Computed values

crystal & symmetry & method & remark & result & measured \\
\hline
Mn4FeCo3 & Immm & r2SCAN meta-GGA & - & largest site-resolved magnetic moment 3.27 μ_B; μ_0M 0.00 T; abs((N_↑ − N_↓)/(N_↑ + N_↓)) at E_F 0.00 %; magnetic energy difference ΔE = E_other − E_FM (lowest-energy other order) -126 meV per magnetic atom & - \\
ThNiAs2 & P4/nmm & r2SCAN meta-GGA & the magnetic order is undecided & largest site-resolved magnetic moment 0.24 μ_B; μ_0M 0.04 T; abs((N_↑ − N_↓)/(N_↑ + N_↓)) at E_F 72 %; magnetic energy difference ΔE = E_other − E_FM (lowest-energy other order) 0.0 meV per magnetic atom & - \\
cubic perovskite BaMoO3 & - & r2SCAN meta-GGA & - & largest site-resolved magnetic moment 0.82 μ_B; μ_0M 0.00 T; abs((N_↑ − N_↓)/(N_↑ + N_↓)) at E_F 0.00 %; magnetic energy difference ΔE = E_other − E_FM (lowest-energy other order) -115 meV per magnetic atom & - \\
Fe4Pt & I4/m & r2SCAN meta-GGA & - & largest site-resolved magnetic moment 2.96 μ_B; μ_0M 2.20 T; abs((N_↑ − N_↓)/(N_↑ + N_↓)) at E_F 54 %; magnetic energy difference ΔE = E_other − E_FM (lowest-energy other order) 128 meV per magnetic atom & - \\
Sc4C2S & Cmcm & r2SCAN meta-GGA & - & largest site-resolved magnetic moment 0.13 μ_B; μ_0M 0.00 T; abs((N_↑ − N_↓)/(N_↑ + N_↓)) at E_F 0.00 %; magnetic energy difference ΔE = E_other − E_FM (lowest-energy other order) -24 meV per magnetic atom & - \\
NiAs-type TiSb & P63/mmc & r2SCAN meta-GGA & the magnetic order is undecided & largest site-resolved magnetic moment 0.31 μ_B; μ_0M 0.00 T; abs((N_↑ − N_↓)/(N_↑ + N_↓)) at E_F 0.00 %; magnetic energy difference ΔE = E_other − E_FM (lowest-energy other order) -2 meV per magnetic atom & - \\
Ni3FeS4 & P-43m & r2SCAN meta-GGA & - & largest site-resolved magnetic moment 2.26 μ_B; μ_0M 0.01 T; abs((N_↑ − N_↓)/(N_↑ + N_↓)) at E_F 69 %; magnetic energy difference ΔE = E_other − E_FM (lowest-energy other order) 16 meV per magnetic atom & - \\
FeGe & P4/mmm & r2SCAN meta-GGA & - & largest site-resolved magnetic moment 1.90 μ_B; μ_0M 0.00 T; abs((N_↑ − N_↓)/(N_↑ + N_↓)) at E_F 0.00 %; magnetic energy difference ΔE = E_other − E_FM (lowest-energy other order) -180 meV per magnetic atom & FeGe (B20, P213): saturation moment per atom = 0.5 μB (bulk, field-saturated helimagnet); FeGe (hexagonal, P6/mmm): ordered moment = 1.67 μB (for Fe, 4.2 K) \\
MgNi2O3 & Immm & r2SCAN+rVV10 & - & largest site-resolved magnetic moment 1.59 μ_B; μ_0M 0.00 T; magnetic energy difference ΔE = E_other − E_FM (lowest-energy other order) -124 meV per magnetic atom & - \\
Pm2YSi2 & P4/mbm & r2SCAN meta-GGA & 4f moments left out; the magnetic order is undecided & largest site-resolved magnetic moment 0.11 μ_B; μ_0M 0.06 T; abs((N_↑ − N_↓)/(N_↑ + N_↓)) at E_F 9 %; magnetic energy difference ΔE = E_other − E_FM (lowest-energy other order) 3 meV per magnetic atom & - \\
La8Ge5S & I-4 & r2SCAN meta-GGA & the magnetic order is undecided & largest site-resolved magnetic moment 0.08 μ_B; μ_0M 0.05 T; abs((N_↑ − N_↓)/(N_↑ + N_↓)) at E_F 35 %; magnetic energy difference ΔE = E_other − E_FM (lowest-energy other order) 2 meV per magnetic atom & - \\
La8Co & Fm-3m & r2SCAN meta-GGA & - & largest site-resolved magnetic moment 1.06 μ_B; μ_0M 0.10 T; abs((N_↑ − N_↓)/(N_↑ + N_↓)) at E_F 21 %; magnetic energy difference ΔE = E_other − E_FM (lowest-energy other order) 215 meV per magnetic atom & - \\
MnGe2 & I4/mcm & r2SCAN meta-GGA & - & largest site-resolved magnetic moment 2.69 μ_B; μ_0M 0.00 T; abs((N_↑ − N_↓)/(N_↑ + N_↓)) at E_F 0.00 %; magnetic energy difference ΔE = E_other − E_FM (lowest-energy other order) -17.7 meV per magnetic atom & - \\
La5Os2O12 & C2/m & r2SCAN meta-GGA & - & largest site-resolved magnetic moment 0.69 μ_B; μ_0M 0.00 T; magnetic energy difference ΔE = E_other − E_FM (lowest-energy other order) -36 meV per magnetic atom & - \\
Mn3Co4Al & Im-3m & r2SCAN meta-GGA & - & largest site-resolved magnetic moment 2.97 μ_B; μ_0M 1.55 T; abs((N_↑ − N_↓)/(N_↑ + N_↓)) at E_F 89 %; magnetic energy difference ΔE = E_other − E_FM (lowest-energy other order) 65 meV per magnetic atom & - \\
Ni2MnTe3 & P63/mmc & r2SCAN meta-GGA & - & largest site-resolved magnetic moment 4.22 μ_B; μ_0M 0.00 T; abs((N_↑ − N_↓)/(N_↑ + N_↓)) at E_F 0.00 %; magnetic energy difference ΔE = E_other − E_FM (lowest-energy other order) -44 meV per magnetic atom & - \\
CrTiN2 & R-3m & r2SCAN meta-GGA & - & largest site-resolved magnetic moment 2.23 μ_B; μ_0M 0.65 T; abs((N_↑ − N_↓)/(N_↑ + N_↓)) at E_F 81 %; magnetic energy difference ΔE = E_other − E_FM (lowest-energy other order) 132 meV per magnetic atom & - \\
Fe5CoGa2 & Pbam & r2SCAN meta-GGA & - & largest site-resolved magnetic moment 2.72 μ_B; μ_0M 1.724 T; abs((N_↑ − N_↓)/(N_↑ + N_↓)) at E_F 1 %; magnetic energy difference ΔE = E_other − E_FM (lowest-energy other order) 135 meV per magnetic atom & - \\
Ni3Te2 & P21/m & r2SCAN+rVV10 & - & largest site-resolved magnetic moment 0.16 μ_B; μ_0M 0.04 T; abs((N_↑ − N_↓)/(N_↑ + N_↓)) at E_F 24 % & - \\
ordered Ni3Sn0.5Si0.5 & P4/mmm & r2SCAN meta-GGA & the magnetic order is undecided & largest site-resolved magnetic moment 0.13 μ_B; μ_0M 0.04 T; abs((N_↑ − N_↓)/(N_↑ + N_↓)) at E_F 56 %; magnetic energy difference ΔE = E_other − E_FM (lowest-energy other order) 3 meV per magnetic atom & - \\
Ti3TlC & Pm-3m & r2SCAN meta-GGA & - & largest site-resolved magnetic moment 0.27 μ_B; μ_0M 0.00 T; abs((N_↑ − N_↓)/(N_↑ + N_↓)) at E_F 0.00 %; magnetic energy difference ΔE = E_other − E_FM (lowest-energy other order) -6 meV per magnetic atom & - \\
Zr3Co & Cmcm & r2SCAN meta-GGA & - & largest site-resolved magnetic moment 0.86 μ_B; μ_0M 0.00 T; abs((N_↑ − N_↓)/(N_↑ + N_↓)) at E_F 0.00 %; magnetic energy difference ΔE = E_other − E_FM (lowest-energy other order) -14 meV per magnetic atom & - \\
Ba3O & Cmme & r2SCAN meta-GGA & the magnetic order is undecided & largest site-resolved magnetic moment 0.13 μ_B; μ_0M 0.02 T; abs((N_↑ − N_↓)/(N_↑ + N_↓)) at E_F 41 % & - \\
URhSi2 & Pnma & r2SCAN meta-GGA & - & largest site-resolved magnetic moment 2.19 μ_B; μ_0M 0.00 T; abs((N_↑ − N_↓)/(N_↑ + N_↓)) at E_F 0.00 %; magnetic energy difference ΔE = E_other − E_FM (lowest-energy other order) -68 meV per magnetic atom & - \\
gupeiite (Fe3Si) & - & r2SCAN meta-GGA & - & largest site-resolved magnetic moment 2.65 μ_B; μ_0M 1.72 T; abs((N_↑ − N_↓)/(N_↑ + N_↓)) at E_F 40 %; magnetic energy difference ΔE = E_other − E_FM (lowest-energy other order) 80 meV per magnetic atom & ordered moment = 2.15 μB (Cu2MnAl type, for Fe, Fe II site), saturation magnetisation = 1.24 T \\
Pu6In2C & Fm-3m & r2SCAN meta-GGA & - & largest site-resolved magnetic moment 4.59 μ_B; μ_0M 1.77 T; abs((N_↑ − N_↓)/(N_↑ + N_↓)) at E_F 69 %; magnetic energy difference ΔE = E_other − E_FM (lowest-energy other order) 130 meV per magnetic atom & - \\
NiPd2 & I4/mmm & r2SCAN meta-GGA & - & largest site-resolved magnetic moment 1.08 μ_B; μ_0M 0.46 T; abs((N_↑ − N_↓)/(N_↑ + N_↓)) at E_F 73 %; magnetic energy difference ΔE = E_other − E_FM (lowest-energy other order) 27 meV per magnetic atom & - \\
Sc2CrC3 & Pbam & r2SCAN meta-GGA & - & largest site-resolved magnetic moment 1.04 μ_B; μ_0M 0.19 T; abs((N_↑ − N_↓)/(N_↑ + N_↓)) at E_F 15 %; magnetic energy difference ΔE = E_other − E_FM (lowest-energy other order) 6 meV per magnetic atom & - \\
ZrVGe & I4/mmm & r2SCAN meta-GGA & - & largest site-resolved magnetic moment 1.26 μ_B; μ_0M 0.00 T; abs((N_↑ − N_↓)/(N_↑ + N_↓)) at E_F 0.00 %; magnetic energy difference ΔE = E_other − E_FM (lowest-energy other order) -48 meV per magnetic atom & - \\
zircon-type SmCrO4 & - & r2SCAN meta-GGA & 4f moments left out; the magnetic order is undecided & largest site-resolved magnetic moment 0.76 μ_B; μ_0M 0.14 T; abs((N_↑ − N_↓)/(N_↑ + N_↓)) at E_F 100 %; magnetic energy difference ΔE = E_other − E_FM (lowest-energy other order) 1 meV per magnetic atom & - \\
Tm2NbCo2 & Immm & r2SCAN meta-GGA & 4f moments left out & largest site-resolved magnetic moment 0.74 μ_B; μ_0M 0.00 T; abs((N_↑ − N_↓)/(N_↑ + N_↓)) at E_F 0.00 %; magnetic energy difference ΔE = E_other − E_FM (lowest-energy other order) -8 meV per magnetic atom & - \\
YMnC2 & Cmcm & r2SCAN meta-GGA & - & largest site-resolved magnetic moment 1.95 μ_B; μ_0M 0.45 T; abs((N_↑ − N_↓)/(N_↑ + N_↓)) at E_F 30 %; magnetic energy difference ΔE = E_other − E_FM (lowest-energy other order) 20 meV per magnetic atom & - \\